{"formula": "TaCo", "sg": "R-3m", "xc": "r2SCAN", "shortest Co–Co bond length [Å]": 2.39, "nearest-neighbour Ta–Co distance [Å]": 2.52, "shortest Ta–Ta bond length [Å]": 2.60}
{"formula": "C14 TiCr2", "sg": "P63/mmc", "xc": "r2SCAN", "shortest Cr–Cr bond length [Å]": 2.38, "nearest-neighbour Ti–Cr distance [Å]": 2.78}
{"formula": "Ta6Co7", "sg": "R-3m", "xc": "r2SCAN", "shortest Co–Co bond length [Å]": 2.40, "nearest-neighbour Ta–Co distance [Å]": 2.62, "shortest Ta–Ta bond length [Å]": 2.62}
{"formula": "NpThCa2As4", "sg": "P2/m", "xc": "r²SCAN+rVV10", "nearest-neighbour Np–As distance [Å]": 2.91, "nearest-neighbour Th–As distance [Å]": 2.96, "nearest-neighbour Ca–As distance [Å]": 3.01}
{"formula": "SnRbAs", "sg": "P3m1", "xc": "r²SCAN+rVV10", "nearest-neighbour Sn–As distance [Å]": 2.73, "nearest-neighbour Rb–As distance [Å]": 3.39}
{"formula": "C7H5N5", "sg": "P21/m", "xc": "r²SCAN+rVV10", "nearest-neighbour C–H distance [Å]": 1.08, "nearest-neighbour C–N distance [Å]": 1.16, "shortest N–N bond length [Å]": 1.35, "shortest C–C bond length [Å]": 1.39}
{"formula": "MoNiGe", "sg": "Pnma", "xc": "r2SCAN", "nearest-neighbour Ni–Ge distance [Å]": 2.31, "nearest-neighbour Mo–Ge distance [Å]": 2.62}
{"formula": "CdTl2LiBr5", "sg": "Cmc21", "xc": "r²SCAN+rVV10", "nearest-neighbour Li–Br distance [Å]": 2.44, "nearest-neighbour Cd–Br distance [Å]": 2.72, "nearest-neighbour Tl–Br distance [Å]": 3.18}
{"formula": "Bi2PtOsZr2", "sg": "I-42d", "xc": "r2SCAN", "nearest-neighbour Os–Bi distance [Å]": 2.78, "nearest-neighbour Zr–Os distance [Å]": 2.79, "nearest-neighbour Zr–Pt distance [Å]": 2.82}
{"formula": "Sr2NpPuO6", "sg": "P21/c", "xc": "r2SCAN", "nearest-neighbour Np–O distance [Å]": 2.23, "nearest-neighbour Pu–O distance [Å]": 2.24, "nearest-neighbour Sr–O distance [Å]": 2.50}
{"formula": "C17H10FN3O2", "sg": "P-1", "xc": "r²SCAN+rVV10", "nearest-neighbour C–H distance [Å]": 1.08, "nearest-neighbour C–O distance [Å]": 1.21, "shortest N–N bond length [Å]": 1.30, "shortest C–C bond length [Å]": 1.36, "nearest-neighbour C–F distance [Å]": 1.36, "nearest-neighbour C–N distance [Å]": 1.36}
{"formula": "Fe14CoGe", "sg": "Cmmm", "xc": "r2SCAN", "shortest Fe–Fe bond length [Å]": 2.45, "nearest-neighbour Fe–Co distance [Å]": 2.47, "nearest-neighbour Fe–Ge distance [Å]": 2.48}